Calculated properties

- NiAl (nickel monoaluminide) [#221], (110) cleavage with Al replacing Ni atoms at the fracture plane, Al coverage 2.16 nm⁻², or 1 per 4 primitive cells of the plane, charge-neutral cell, cleaved across a 2.02 Å interplanar gap, both faces terminated by Ni and Al: r2SCAN+rVV10 on r2SCAN geometries (remark: not checked against measurements) change in relaxed work of separation per Al atom (bulk-to-surface segregation energy, negative if embrittling) -1.30 eV, change in relaxed work of separation ΔW_sep/W_sep,0 relative to the pure crystal -11.1 %, ideal work of separation to form two relaxed surfaces 3.58 J m⁻²